First-principles data

β-Ge3N4 (P63/m) was studied in DFT-PBE, where its formation energy from the elements equals 0.00 eV per atom. As measured, Ge3N4 (phase not stated) has a formation enthalpy of -15.1 kcal/mol (298 K).
Within DFT-PBEsol, LaY (P-6m2) is found to have a formation energy from the elements of 0.05 eV per atom.